Computed values

compound	symmetry	case	method	remark	result
body-centered cubic W	-	In–vacancy pair (In_W–V_W), lowest-energy structure on the migration pathway	r2SCAN	the same calculation in PBEsol missed its lab check	relaxation volume -2.3 Å³
hydroxylated monoclinic HfO2(-111), with 2.3 terminal OH and 2.3 bridging OH per nm², after replacing 1.5 OH per nm² by F	-	reaction OH(surface) + 1/2 F2(g) → F(surface) + 1/2 O2(g) + 1/2 H2(g), 1.31 nm² cell	rev-vdW-DF2//r2SCAN+rVV10	not checked against measurements	mean reaction energy (from zero up to this coverage) -0.81 eV
clean (111) surface of copper	-	reaction [C4H9S]* + Hf(NMe2)4 → NMe2* + [C4H9S]Hf(NMe2)3* (Hf(NMe2)4 = tetrakis(dimethylamido)hafnium) at a full inhibitor layer of diethyl sulfide (bound by Et2S → C4H9S* + ½ H2; 2.7 per nm²), 10 Pa gas pressure, 1.48 nm² cell	transition-state theory on r2SCAN+rVV10	not checked against measurements; the product can fall back, so it assumes a further step that takes 1 s; with estimated vibrations	log10 of the net rate per site in s⁻¹, ignoring competing reactions (150 °C) -27.7; log10 of the net rate per site in s⁻¹, ignoring competing reactions (250 °C) -26.0; log10 of the net rate per site in s⁻¹, ignoring competing reactions (350 °C) -24.8
rutile-structured TiO2	-	(100) film at +1% biaxial strain, space group Pnn2, the ideal rutile cell's axes	PBEsol	the same calculation in r2SCAN+rVV10 missed its lab check; functionals disagree on whether it's polar; the cell is polar, so this may be a frozen ferroelectric's response; r2SCAN+rVV10 missed a lab check of how strain shifts anatase's soft mode; undoped rutile TiO2 comes out much too soft	soft-mode frequency along a 110 cm-1; soft-mode frequency along b 92 cm-1; soft-mode frequency along c 107 cm-1; soft-mode share of the ionic permittivity along a 0.99; soft-mode share of the ionic permittivity along b 0.99; soft-mode share of the ionic permittivity along c 1
WSi2	I4/mmm	free-standing 0.39 nm thick (001) film, 3 atomic layers, both faces Si-terminated and cut 1.29 Å above the next W layer, 300 K, current along [010]	PBEsol + non-self-consistent spin-orbit coupling on rescaled r2SCAN geometries	not checked against measurements; a lower magnetic state may have been missed	ballistic conductance per width 6.46 G₀/nm; ballistic conductance per cross-sectional area 1.28 ×10¹⁵ S/m²; ratio to the bulk's ballistic conductance per area 9.79; ratio to the bulk's conductivity (at the same constant relaxation time) 6.29
amorphous Si3N4 bearing 4.3 fluorine atoms and 4.3 NH groups per square nanometer	-	reaction Mo(CO)6 → Mo(CO)5* + CO, 10 Pa gas pressure, 1.16 nm² cell	transition-state theory on ωB97M-V//r2SCAN+rVV10	not checked against measurements; its edge-sharing tetrahedra may be unusually reactive; one patch of a glass that a learned potential made; the slab has a lower form	Arrhenius activation energy of desorption of the gaseous product (250 °C) 0.16 eV; log10 of the rate constant of desorption of the gaseous product in s⁻¹ (250 °C) 12.9
elementary step SiHN(CH3)2* + * → N(CH3)2* + SiH* on tetragonal MoSi2(112) with Si termination	-	-	harmonic transition-state theory on RPBE//rev-vdW-DF2	the surface itself rearranges	log10 of the forward rate constant in s⁻¹ (200 °C) 13.0; log10 of the forward rate constant in s⁻¹ (300 °C) 13.1; log10 of the forward rate constant in s⁻¹ (400 °C) 13.1; log10 of the backward rate constant in s⁻¹ (300 °C, per site at unit coverages) 9.7
clean (2 × 1) Si(001) surface	-	band of the antisymmetric Ge-H stretch of GeH2 bonded to Ge and Si (one mode per cell) at the reacting site after the step Ge2H6(g) → Ge2H5* + H* (at neighbouring atoms of two dimers in one row (bare Si and bare Si)), cell covering 2.4 square nanometres	PBEsol	the product may have lower forms	harmonic wavenumber 2087 cm-1
zirconium boride ZrB2	P6/mmm, #191	cleavage along the (0001) plane, AlB2 prototype, cleavage through the 1.78 Å interlayer gap, complementary Zr and B terminations	r2SCAN	-	density of broken bonds 69.0 per nm²; longitudinal elastic stiffness along the plane's normal 441 GPa
NiAl intermetallic	Pm-3m, #221	vacancy-assisted Mo migration, substitutional on the Al site, paired with V_Al	optB86b-vdW on r2SCAN geometries	the same calculation in r2SCAN missed its lab check	activation energy of diffusion at a fixed vacancy concentration 1.84 eV
hydroxylated α-Al2O3(0001) surface (15.3 bridging OH nm⁻²)	-	reaction O-AlMe(OiPr)* + O3 → O-Al(OiPr)(OOOMe)* (oxidant's insertion; following O-H* + AlMe2(OiPr) → O-AlMe(OiPr)* + CH4; the grafted Al is bonded to one O and one OH of the surface), cell cross-section 1.37 nm² parallel to the surface	RPBE//r2SCAN+rVV10	not checked against measurements	reaction energy (from the separated reactants to the product) -2.40 eV; reaction energy (from the separated reactants to the product, at the best site found) -2.68 eV
SiH3Br(ads) on NbSi2(10-12) with Si termination	-	-	rev-vdW-DF2	-	shortest bond from adsorbate Si to surface Nb 2.67 Å; shortest bond from adsorbate Si to surface Si 2.72 Å; shortest bond from adsorbate H to surface Nb 1.90 Å; longest Si-H bond length within the adsorbate 1.71 Å; Si-Br bond length within the adsorbate 2.32 Å
amorphous GaZnO_x (Ga/Zn = 2/1)	-	Ga atom (bonded to 5 O; 3.85 Å from the defect) at an O vacancy holding one H (charge -1; as H on metal; the missing O was bonded to 2 Ga and 2 Zn; nearest metals Ga at 1.1 Å, Ga at 1.7 Å, Zn at 2.5 Å, Ga at 3.2 Å and Zn at 3.4 Å)	HSE06 on r2SCAN geometries	such values missed their lab check; a learned potential made the glass; metals trap two of the electrons, and in HSE06 such forms are almost never as stable as charge +1; includes a lasting rearrangement of the glass; the sign means little, as η is near 1	quadrupole coupling C_Q of ⁷¹Ga 6.4 MHz
gas-phase EI fragmentation BiH2 + e⁻ → [BiH]⁺ + H + 2e⁻	-	-	CCSD(T)//ωB97X-D3(BJ)	not checked against measurements	thermochemical threshold energy at 0 K 10.12 eV
acetic acid adsorbed on bare hexagonal La2O3(0001)	-	molecularly adsorbed at 0.83 per nm²	r2SCAN+rVV10 in VASP	at best metastable, as a reacted form is lower in r2SCAN+rVV10	adsorption energy (negative if bound) -1.06 eV
tetragonal Pt3Al	P4/mbm, #127	geometry optimized at the r²SCAN level	HSE06	-	mean Fermi velocity 5.15 ×10⁵ m/s